At the transition-state theory on RPBE with r²SCAN+rVV10's prefactor level, a single Co adatom on Cu(111) with Ge in a quarter of its top layer (remark: not checked against measurements; the added element's arrangement is assumed) shows a Γ$_{hop}$ per path in the easiest direction at 25 °C of 6.5e+10 s⁻¹.
According to transition-state theory on PBEsol with r²SCAN+rVV10's prefactor, a Zn adatom on Ag(111) (remark: the same calculation in r2SCAN+rVV10 missed its lab check on barriers; only a scale, as the barrier is under 3 kT) has a Γ$_{hop}$ per path in the easiest direction at 25 °C of 8.4e+10 s⁻¹, a Γ$_{hop}$ per path in the easiest direction at 100 °C of 1.5e+11 s⁻¹, a Γ$_{hop}$ per path in the easiest direction at 250 °C of 2.9e+11 s⁻¹ and a Γ$_{hop}$ per path in the easiest direction at 400 °C of 4.2e+11 s⁻¹.
According to transition-state theory on RPBE with r²SCAN+rVV10's prefactor, a P adatom on Al(100) (remark: the same calculation in r2SCAN+rVV10 missed its lab check on barriers) has a Γ$_{hop}$ per path in the easiest direction at 25 °C of 0.019 s⁻¹, a Γ$_{hop}$ per path in the easiest direction at 100 °C of 14 s⁻¹, a Γ$_{hop}$ per path in the easiest direction at 250 °C of 27000 s⁻¹ and a Γ$_{hop}$ per path in the easiest direction at 400 °C of 1.7e+06 s⁻¹.
According to transition-state theory on r²SCAN+rVV10 with PBEsol's prefactor, a N adatom on Rh(110) (remark: this method missed its lab check on barriers; the slab's magnetism may be an artefact) has a Γ$_{hop}$ per path in the easiest direction at 25 °C of 14000 s⁻¹, a Γ$_{hop}$ per path in the easiest direction at 100 °C of 870000 s⁻¹, a Γ$_{hop}$ per path in the easiest direction at 250 °C of 9.9e+07 s⁻¹ and a Γ$_{hop}$ per path in the easiest direction at 400 °C of 1.4e+09 s⁻¹.